Computed values

| compound | symmetry | case | method | remark | result | experiment |
|---|---|---|---|---|---|---|
| indium aluminum gallium phosphide (In3AlGa2P6) | P31m | +2% biaxial strain in the (0001) plane | PBEsol | - | average electron effective mass 0.14 m0 | - |
| Hg1 Pb1 Se1 Te1 | R3m | - | PBEsol | - | DOS within ~0.2 eV of EF 0.287 states/eV per atom; ⟨vF⟩ 5.918 10⁵ m/s | - |
| indium gallium selenide (In2GaSe3) | C2/m | -4.5% biaxial strain in the (001) plane | PBE+D3(BJ) | - | E_strain 20.52 meV atom⁻¹; half-trace of the in-plane stress tensor (compression negative) -2.795 GPa | - |
| N2 Si1 Zn1 | P3m1 | +1% uniaxial strain along [0001] | PBE | - | V/N 10.9 Å3/atom | - |
| Y-Cd compound YCd2 | P6/mmm | +3% biaxial strain in the (11-20) plane | PBE | - | DOS within ~0.2 eV of EF 0.771 states/eV per atom; ⟨vF⟩ 5.033 10⁵ m/s; E_strain 13.70 meV atom⁻¹; half-trace of the in-plane stress tensor (compression negative) 2.943 GPa | - |
| C2 Si1 Ta1 | P6_3mc | - | LDA | - | DOS within ~0.2 eV of EF 0.343 states/eV per atom | - |
| ZnCl2 | - | sheet, -1% biaxial strain in its plane | r2SCAN+D3(BJ) | - | ionisation energy 8.07 eV | - |
| Sb2 Se1 Te2 | - | sheet | r2SCAN | - | theoretical E_gap 0.83 eV | - |
| Ge1 Si2 Sn1 | P-6m2 | - | r2SCAN | - | DOS within ~0.2 eV of EF 0.105 states/eV per atom | - |
| In2AlPAs2 | P3m1 | - | r2SCAN | - | hole effective mass (harmonic mean over directions) 0.173 m0 | - |
| Mo2 S1 Se3 | P3m1 | - | rev-vdW-DF2 | - | V/N 20.1 Å3/atom | - |
| Ti-Ta compound TiTa | P-6m2 | - | PBEsol | - | DOS within ~0.2 eV of EF 1.536 states/eV per atom; ⟨vF⟩ 3.051 10⁵ m/s | - |
| SnHfS4 | P-3m1 | on the lattice of SnPtS4 | GW (G0W0@PBEsol) | - | theoretical E_gap 0.97 eV | - |
| indium telluride (InTe) | - | sheet | PBEsol | - | theoretical smallest valence-to-conduction band gap at the same k-point 1.660 eV | - |
| MnCo2Ge | Fm-3m | on the lattice of MnCo2Si | PBEsol | - | mean distance to the closest neighbouring atom 2.407 angstrom; Ge-site bond length averaged over the 8 nearest neighbours 2.407 angstrom | - |
| ZrHfSiN | R3m | - | PET-MAD-S 1.6 (machine-learned potential) | - | V/N 15.3 Å3/atom | - |
| niobium tungsten oxide (Nb3WO8) | Cmmm | at 6 GPa | r2SCAN | - | DOS within ~0.4 eV of EF 0.404 states/eV per atom | - |
| C1 N4 Nb3 Ta2 | Amm2 | - | r2SCAN | - | DOS within ~0.2 eV of EF 0.313 states/eV per atom | - |
| cubic PbTiO3 | Pm-3m | - | LDA | - | E_f -2.62 eV atom⁻¹ | PbTiO3 (distorted CaTiO3 type, P4mm): formation enthalpy = -286.5 kcal/mol (298 K) |
| Ge3 Si1 | P-4m2 | - | rev-vdW-DF2 | - | V/N 23.0 Å3/atom | - |
| Mn6IrNi | P4/mmm | - | r2SCAN | doubtful | net spin moment 1.20 μ_B/atom | - |
| Ag2SnF6 | P-31m | - | PBE | - | average electron effective mass 0.47 m0 | - |
| Al1 As1 In1 Sb1 | R3m | -1.5% uniaxial strain along [0001] | r2SCAN | - | E_strain 1.984 meV atom⁻¹; applied uniaxial stress (σ > 0 for tension) -1.475 GPa | - |
| WIr3O8 | R-3 | +1.2% biaxial strain in the (0001) plane | WC | - | DOS within ~0.4 eV of EF 0.303 states/eV per atom | - |